Calculated properties

When Mg2Pt3O8 (magnesium platinum oxide) (P63mc, #186) is calculated with LDA+U, the electron effective mass is 1.34 electron masses.
When Hf3ZrO8 (P1) (+0.75% biaxial strain in the (001) plane) is calculated with GGA-PBE, the electron effective mass is 2.13 electron masses.
We ran r²SCAN on ScYSi2O7 (C2, #5) (on the lattice of ScInSi2O7) and found that its electron effective mass is 1.91 electron masses.
We ran GGA-PBEsol on K6CdCl8 (potassium cadmium chloride) (Fm-3m, #225) and found that its electron effective mass is 0.60 electron masses.
When 1T-HfSe2 (P-3m1) is calculated with PBE+D3(BJ) (remark: doubtful: the gap is so narrow that the bands may be inverted), the electron effective mass is 0.40 electron masses.
When Ag2CO3 (silver(I) carbonate) (C2/c, #15) (on the lattice of K2CO3) is calculated with GGA-PBE, the electron effective mass is 0.58 electron masses.
We ran PBE+D3 on BaPbSn2O6 (I-42m) and found that its electron effective mass is 0.56 electron masses.
When alpha-Bi2SeO5 (Aem2) is calculated with rev-vdW-DF2 (remark: doubtful), the electron effective mass is 0.66 electron masses.
When α-tin(II) selenide (+1.5% shear strain between [001] and [100]) is calculated with DFT-LDA, the electron effective mass is 0.14 electron masses.
When Cs6OCl4 (R-3c, #167) is calculated with LAK, the electron effective mass is 0.44 electron masses.
We ran PBE+D3(BJ) on ordered Mg0.25Cd0.75S0.5Se0.5 (P3m1, #156) and found that its electron effective mass is 0.12 electron masses.
When beta-cuprous mercuric iodide (I-42m, #121) (-2.4% biaxial strain in the (100) plane) is calculated with r²SCAN, the electron effective mass is 0.24 electron masses.
We ran vdW-DF on a sheet of MoO3 and found that its electron effective mass is 0.66 electron masses.
We ran GLLB-SC on ordered In0.5Al0.5Se (Cm, #8) (+1% uniaxial strain along [100]) (remark: doubtful) and found that its electron effective mass is 0.31 electron masses.
When unstrained KTaO3 (perovskite, Pm-3m) is measured, the electron mass is 0.8 m_e (density-of-states, Seebeck coefficient). We ran GGA-PBE on cubic potassium tantalum oxide (-3% biaxial strain in the (001) plane, other dimensions held) and found that its electron effective mass is 0.39 electron masses.
When CdHgBr2I2 (Pmm2) is calculated with PBE+D3(BJ), the electron effective mass is 0.25 electron masses.
We ran DFT-LDA on Zn3SeTe2 (I-4m2, #119) (+2.4% uniaxial strain along [001]) and found that its electron effective mass is 0.07 electron masses.
We ran GGA-PBEsol on ordered Sc0.6In0.2Al0.2N (R3m, #160) (+3% biaxial strain in the (0001) plane, other dimensions held) and found that its electron effective mass is 0.40 electron masses.
Measurements on GaSb (F-43m) find an electron mass of 0.0405 m_e (zinc blende). When zinc-blende GaSb (F-43m) is calculated with MS2, the electron effective mass is 0.02 electron masses.
When Ge3Si3N8 (C2) is calculated with r²SCAN, the electron effective mass is 0.37 electron masses.
We ran GGA-PBEsol on ScInSnSiO7 (P1, #1) and found that its electron effective mass is 0.40 electron masses.
When a 2D sheet of CrMoO6 (chromium molybdenum oxide) (+1% biaxial strain in its plane) is calculated with DFT-LDA, the electron effective mass is 0.90 electron masses.
We ran GLLB-SC on a 2D sheet of GeBiInTe4 (-0.5% biaxial strain in its plane) and found that its electron effective mass is 0.27 electron masses.
When Ga2AlP2Sb (Imm2, #44) is calculated with DFT-LDA, the electron effective mass is 0.17 electron masses.